Simulation summary

Compound  Space group  Case  expt.  Theory  Remark  Result
Co3NiSi8  Cmmm, orthorhombic  iron atom occupying a cobalt lattice site (site 1 of 2), 1 in 6  -  GGA-PBEsol  -  cell length a 7.533 Å; unit cell dimension b 10.65 Å; c lattice constant 3.764 Å; mean dopant-site bond length (CN = 8) 2.292 Å; change in average atomic volume 0.179 %
BaSn3  P63/mmc  (0001) surface, 5.4 Å film  -  PBE+D3(BJ)  -  workfunction 2.81 eV
BiInSe2Te  R3m, rhombohedral  two-dimensional (2D) nanosheet, 1 layer  -  r²SCAN+D4  -  ionization potential 5.54 eV
TaWMoRu  F-43m  -  -  GGA-PBEsol  -  near-Fermi-level density of states (DOS, window half-width ≈ 0.4 eV) 0.756 states/eV per atom
Ga4TeSeS2  -  two-dimensional (2D) nanosheet  -  WC  -  formation energy per atom -0.54 eV per atom
Ge7Si  R3, rhombohedral  arsenic atom occupying a germanium lattice site (site 2 of 3), 1 in 28  -  GGA-PBEsol  -  near-Fermi-level density of states (DOS, window half-width ≈ 0.4 eV) 0.243 states/eV per atom
Zr3WCoRuSi3  Pm  -  -  PW91  -  formation energy per atom -0.78 eV per atom
2H-SnS2  P-3m1  sheet, 1 layer  SnS2 (P-3m1): electron affinity = 4.16 eV (single crystal, 300 K, slight surface contamination, possible band bending, XPS and IPES)  PBE+D3(BJ)  -  conduction band minimum below the vacuum level 5.23 eV
Nb2CS2  R-3m, rhombohedral  -  -  rev-vdW-DF2  -  formation energy per atom -1.05 eV per atom
Mg3Au(0001)  P63/mmc, hexagonal  17.1 Å film  -  GGA-PBEsol  doubtful: it includes the strain energy of another functional's geometry  surface energy per unit area 0.97 J m⁻²
L21 TaFe2Al  -  cobalt atom occupying an iron lattice site, 1 in 16  -  SevenNet-l3i5+D3(BJ) (machine-learned potential)  -  energy of substitution -0.03 eV
GeSi2N4  P21/m, monoclinic  neutral silicon monovacancy (site 1 of 2), 28-atom cell  -  AM05  -  calculated maximum gap around the Fermi energy 2.687 eV; calculated HOMO-LUMO energy gap ΔEHL 0.000 eV
Au2Al  -  (001) thin film, about 9 Å thick  -  revPBE  -  near-Fermi-level density of states (DOS, window half-width ≈ 0.2 eV) 0.311 states/eV per atom
BaSr2Hf3O9  P4/mmm, tetragonal  neutral hafnium monovacancy (site 1 of 2), 30-atom cell, from the pure elements  -  PET-OMat-S (machine-learned potential)  -  E_f 16.51 eV
YMn6Sn3SiGe2  P-6m2, hexagonal  -  -  PW91  doubtful: it includes the strain energy of another functional's geometry  alloy formation enthalpy from the P6/mmm parent compounds YMn6Sn4Ge2 and YMn6Si4Ge2 34.83 meV/atom
PdTeSe  P3m1, trigonal  bromine atom occupying a selenium lattice site, 1 in 9  -  SCAN  doubtful: it includes the strain energy of another functional's geometry  energy of substitution -0.12 eV